First-principles data

ScAuAl (space group P-62c), r2SCAN structure | r2SCAN + Boltzmann transport with a constant mean free path (remark: this method missed its lab check; so anisotropic that a polycrystal's value can lie far from the mean) | 295 K ordinary Hall coeff. (low field, B along a, − for electrons, + for holes) 4.45 ×10⁻¹⁰ m³/C | initial slope dρ_H/dB of the ordinary Hall resistivity at 295 K for B ∥ c (negative if electron-like) 26.8 ×10⁻¹⁰ m³/C | ordinary Hall effect (OHE) coefficient averaged over orientations at 295 K (weak field, negative for electrons) 11.9 ×10⁻¹⁰ m³/C
gas-phase reaction TeH(OEt) → TeH(OH) + C2H4 | ωB97M(2)//PBE0-D3(BJ) (remark: not checked against measurements) | one-step activation enthalpy at 298 K 251.4 kJ mol⁻¹
H interstitial in an amorphous In-Ga mixed oxide (In:Ga = 2:1 by moles of metal), site mean | HSE06 (relaxed in HSE06) (remark: a learned potential made the glass; not checked against measurements; in r2SCAN it would probably ionise first at some sites) | smallest activation energy for an elementary H jump between metal cations, charge state -1 0.80 eV
H loss from cyclo[C(CH3)CH2CH2CH2CH2]* to the surface, giving cyclo[C(CH3)CH2CH2CH2CH]* + H*, on Rh(211) | harmonic transition-state theory on optB88-vdW//rev-vdW-DF2 (remark: the same calculation in rev-vdW-DF2 missed its lab check on barriers) | decadic logarithm of the forward rate coefficient in s⁻¹ at 200 °C 13.0 | decadic logarithm of the forward rate coefficient in s⁻¹ at 300 °C 13.1 | decadic logarithm of the forward rate coefficient in s⁻¹ at 400 °C 13.1 | lg(k_rev/s⁻¹) at 300 °C, site-normalised, unit coverages 6.5